1. Zr3GeO8 (Pmmm): DFT-r2SCAN mean electron mass 0.39 electron masses